TiCoCu2 (P4mm) was studied in EAM (force field) (remark: doubtful: it relaxed to a cell whose proportions differ from the given one's by over 8%; without LO-TO splitting), where its top optical phonon equals 262 cm-1.